DFT results

C15 Os2Th | PBE | formation enthalpy: -0.23 eV atom⁻¹
Ba2MgSeO6 (Fm-3m) | r2SCAN+rVV10 | formation enthalpy: -2.33 eV atom⁻¹